vacuum-separated HfO₂ (100) slab containing 2 cation planes and constructed from the cubic structure (space group Fm-3m), bare, held to its symmetry by HSE06 on r²SCAN+rVV10 geometries (remark: not checked against measurements) → polymorph energy of the bulk from which the slab was cut, measured from the monoclinic (P21/c) bulk 237.2 meV per cation
a free-standing (001) film of 4 cation layers cut from tetragonal (P42/nmc) ZrO2, indexed on a 3.6 × 3.6 × 5.2 Å cell, in-plane lattice relaxed, with areas as cut, bare by one-shot HSE06 on r²SCAN+rVV10 orbitals and geometries (remark: not checked against measurements) → polymorph energy of the bulk from which the slab was cut, measured from the monoclinic (P21/c) bulk 96.6 meV per cation